Calculated properties

- beta-Ga$_{2}$O$_{3}$ [C2/m, monoclinic], complex of a Ga vacancy defect and a F atom occupying an O lattice site, on the Ga site with 4 O neighbours at a mean 1.84 Å and the O site with 3 Ga neighbours at a mean 1.91 Å, net spin 1 μB at charge -1 and 0 μB at charge -2, in a metastable form at charge -2: HISS + one-dimensional multiphonon theory with HSE06 coupling (remark: the host also self-traps holes; from an extrapolated curve; other routes probably dominate; such values missed their lab check badly, and real capture can be far faster) direct multiphonon-emission cross section for valence-band hole capture at room temperature, q = -2 8.4e-19 cm²
- AlN, P atom occupying an Al lattice site, net spin 1 μB at charge +1 and 0 μB at charge 0, in a metastable form at charge 0: r2SCAN + one-dimensional multiphonon theory with HSE06 coupling (remark: one charge is never the lowest (negative U); the carrier changes its orbital on the way; one vibration describes it poorly; from an extrapolated curve; such values missed their lab check badly, and real capture can be far faster) direct nonradiative multiphonon electron capture cross section at room temperature, initial charge state +1 6.4e-14 cm²
- 4H-SiC, complex of a P atom occupying a Si lattice site and a P atom occupying a C lattice site, on the hexagonal site of C and the quasi-cubic site of Si, net spin 0 μB at charge +2 and 1 μB at charge +1: HISS + one-dimensional multiphonon theory with HSE06 coupling (remark: one charge is never the lowest (negative U); the pair isn't bound at some charges; from an extrapolated curve; near or past the s-wave limit, so it only shows fast capture; such values missed their lab check badly, and real capture can be far faster) direct nonradiative multiphonon electron capture cross section at room temperature, initial charge state +2 3e-13 cm²
- GaN, complex of an In atom occupying a Ga lattice site and a Fe atom occupying a Ga lattice site, net spin 4 μB at charge +1 and 5 μB at charge 0: r2SCAN + one-dimensional multiphonon theory with HSE06 coupling (remark: such values missed their lab check badly, and real capture can be far faster) direct multiphonon-emission cross section for valence-band hole capture at room temperature, q = 0 4.7e-15 cm²
- alpha-Al$_{2}$O$_{3}$, Ni atom occupying an Al lattice site, net spin 0 μB at charge +1 and 1 μB at charge 0: r2SCAN + one-dimensional multiphonon theory with HSE06 coupling (remark: other routes probably dominate; such values missed their lab check badly, and real capture can be far faster) direct multiphonon-emission cross section for valence-band hole capture at room temperature, q = 0 9.5e-18 cm²
- alpha-quartz SiO$_{2}$ [P3$_{2}$21, trigonal], complex of an O vacancy defect and a F atom occupying an O lattice site, net spin 1 μB at charge 0 and 0 μB at charge -1, in a metastable form at charge -1: DD-r2SCAN + one-dimensional multiphonon theory with HSE06 coupling (remark: such values missed their lab check badly, and real capture can be far faster) direct nonradiative multiphonon electron capture cross section at room temperature, initial charge state 0 8.7e-18 cm²